DFT results

Calculations on monoclinic Mo4W2CoIr (space group Pm) with PBE yield an average bond length from Mo to its 14 closest atoms of 2.880 angstrom and an average bond length from W to its 14 closest atoms of 2.878 angstrom.